First-principles data

Pm-3m FeRh(100) on P42/mnm CoF2(110); r2SCAN+rVV10; closest atomic contact across the interface 1.96 Å; interfacial dipole -1.75 eV